First-principles data

According to r2SCAN+rVV10, Hg3(SO4)S2 in Cmc21 has a V/N of 18 A^3/atom.